{"formula": "yttrium titanium vanadium oxide Y2TiVO6", "sg": "P2_1/c", "xc": "r2SCAN+U", "rigidity modulus [GPa]": 91, "Young's modulus E [GPa]": 235}
{"formula": "Nb3Mo intermetallic", "sg": "Fm-3m", "xc": "r2SCAN", "rigidity modulus [GPa]": 28, "Young's modulus E [GPa]": 81}
{"formula": "MgZr2CN2", "sg": "R3m", "xc": "r2SCAN", "rigidity modulus [GPa]": 89, "Young's modulus E [GPa]": 231}
{"formula": "Mn3CuPo4", "sg": "P-42m", "xc": "r2SCAN", "rigidity modulus [GPa]": 8, "Young's modulus E [GPa]": 19}
{"formula": "Ti2VCN2", "sg": "Immm", "xc": "PBEsol", "rigidity modulus [GPa]": 205, "Young's modulus E [GPa]": 503}
{"formula": "Nb4B3C2", "sg": "Cmcm", "xc": "r2SCAN", "rigidity modulus [GPa]": 208, "Young's modulus E [GPa]": 505}
{"formula": "alpha-PbO2-type magnesium difluoride", "lab value": "MgF2 (P42/mnm): shear modulus 53.9 GPa, Young's modulus 140 GPa (single crystal)", "xc": "r2SCAN", "rigidity modulus [GPa]": 53, "Young's modulus E [GPa]": 136}
{"formula": "YFeOs intermetallic", "sg": "Imma", "xc": "r2SCAN", "rigidity modulus [GPa]": 66, "Young's modulus E [GPa]": 173}